DFT results

barium metaniobate (Pbam) was studied in r²SCANh, where its formation energy per atom equals -3.14 eV/atom.

AgHfAsO (P4/nmm) was studied in r2SCAN meta-GGA, where its formation energy per atom equals -1.53 eV/atom.

AlBe₂SbTe₂ (Cmc2₁) was studied in r²SCAN+rVV10, where its formation energy per atom equals -0.34 eV/atom.

Sn₂Ga₄PtCs (P4/mmm) was studied in r2SCAN meta-GGA, where its formation energy per atom equals -0.32 eV/atom.

Ni₄Sr₃ (C2/m) was studied in r²SCAN+rVV10, where its formation energy per atom equals 0.07 eV/atom.

ZnCs₂Te₂ (Pccm) was studied in r²SCAN+rVV10, where its formation energy per atom equals -1.07 eV/atom.

Within r²SCAN+rVV10, AlRb₃P₂ (Ibam) is found to have a formation energy per atom of -0.59 eV/atom.

Within r2SCAN meta-GGA, ordered Cd₀.₁₂₅Zn₀.₈₇₅Se (F4̄3m) is found to have a formation energy per atom of -0.83 eV/atom.

Within r²SCAN+D4, SbSeCl (P321) is found to have a formation energy per atom of -0.59 eV/atom.

Within r²SCAN+rVV10, YCdAsSe (P3m1) is found to have a formation energy per atom of -1.27 eV/atom.

Within r2SCAN meta-GGA, ScY₆GdSi₈O₂₈ (P1) is found to have a formation energy per atom of -3.47 eV/atom.

Within r2SCAN meta-GGA, Mo₂Ti₅N₇ (P3̄m1) is found to have a formation energy per atom of -1.44 eV/atom.

MgRb₂H₄ (Pnma) was studied in r2SCAN meta-GGA, where its formation energy per atom equals -0.30 eV/atom.

Within r2SCAN meta-GGA, Pd₃Te₂ (I4₁32) is found to have a formation energy per atom of -0.22 eV/atom.

In experiments on TeO2 (P41212), the formation enthalpy is -77.58 kcal/mol, or -1.121 eV/atom (291 K). Within r²SCAN+rVV10, tellurium dioxide (Ia3̄) is found to have a formation energy per atom of -1.07 eV/atom.

Within r2SCAN meta-GGA, tantalum diarsenide (C2/m) is found to have a formation energy per atom of -0.54 eV/atom.

Al₂Ni (Fm3̄m) was studied in r2SCAN meta-GGA, where its formation energy per atom equals -0.45 eV/atom.

Within r2SCAN meta-GGA, Mn₂V₂Ti (I4/mmm) is found to have a formation energy per atom of -0.14 eV/atom.

Cs2Ru8Ir4Al7Ge3Si2 (P4mm) was studied in r²SCAN+rVV10, where its formation energy per atom equals -0.54 eV/atom.

ordered UGe₀.₅Si₂.₅ (I4/mmm) was studied in DFT (PBEsol), where its formation energy per atom equals -0.41 eV/atom.

V₇TiC₈ (Fm3̄m) was studied in r2SCAN meta-GGA, where its formation energy per atom equals -0.59 eV/atom.

Within r2SCAN meta-GGA, MgAlSiN3 (Cc) is found to have a formation energy per atom of -1.46 eV/atom.

Within r2SCAN meta-GGA, Th2Au2In (P4/mbm) is found to have a formation energy per atom of -0.72 eV/atom.

When SeO2 (P42/mbc) is measured, the formation enthalpy is -230 kJ/mol (298 K). Within vdW-DF-cx, selenium(IV) oxide (Pna2₁) is found to have a formation energy per atom of -0.69 eV/atom.